We ran WC on V3AsP2 [Cmcm, #63] (remark: doubtful: it includes the strain energy of another functional's geometry) and found that its enthalpy of mixing ΔH_mix from the P63/mmc end members VP and VAs is 8.134 meV atom⁻¹.
We ran WC on V2AsP [Amm2] (remark: doubtful: it includes the strain energy of another functional's geometry) and found that its enthalpy of mixing ΔH_mix from the P63/mmc end members VP and VAs is 7.827 meV atom⁻¹.